Simulation summary

Formula	Symmetry	Case	measured	Method	Remark	Result
RbAgCl2	P-3m1	-	-	PW91	-	c44 5.59 GPa
WC-type VN	-	-	-	PET-OMAD-S (machine-learned potential)	-	c44 244.7 GPa
Hf2PtNiSn2	R3m, rhombohedral	-	-	MACE-MPA-0 (machine-learned potential)	-	c44 62.08 GPa
Cs2NiO2	I4/mmm, tetragonal	in the unit cell of Rb2NiO2	-	MACE-MPA-0 (machine-learned potential)	-	c44 17.05 GPa; ν (Hill average) 0.325
CaMnFeP2	I-4m2, tetragonal	-	-	PET-OMat-S (machine-learned potential)	-	c44 84.93 GPa; ν (Hill average) 0.142; longitudinal wave speed c_L in a polycrystal 6.245 km s⁻¹; shear sound speed (polycrystalline) 4.034 km s⁻¹; Debye temperature from elastic constants 537.9 K
Ti2NbVN4	R3m	-	-	MACE-MPA-0 (machine-learned potential)	-	c44 171.2 GPa; ν (Hill average) 0.290; longitudinal wave speed c_L in a polycrystal 8.119 km s⁻¹; shear sound speed (polycrystalline) 4.417 km s⁻¹; Debye temperature from elastic constants 689.0 K
ordered GeS0.5Se0.5	P4/mmm, tetragonal	-	-	GGA-PBEsol	-	c44 31.93 GPa
In3NAsSb	P3m1	-	-	PET-MAD-S 1.6 (machine-learned potential)	-	c44 21.79 GPa
Li3SrGaTe4	P-43m, cubic	-	-	GGA-PBE	-	c44 7.87 GPa; ν (Hill average) 0.353; longitudinal wave speed c_L in a polycrystal 3.207 km s⁻¹; shear sound speed (polycrystalline) 1.529 km s⁻¹; Debye temperature from elastic constants 161.1 K
BiSbTe2	P3m1, trigonal	-	-	PBE+D3(BJ)	doubtful	c44 42.01 GPa; ν (Hill average) 0.241
K	Im-3m, cubic	-	C44 1.9 GPa (bcc, 298 K), Poisson's ratio 0.35 (bcc, polycrystal, derived from measured elastic moduli)	PBE+D4	-	c44 3.03 GPa; ν (Hill average) 0.399
Fe2CoPt	R3m, rhombohedral	-	-	EAM (force field)	-	c44 42.18 GPa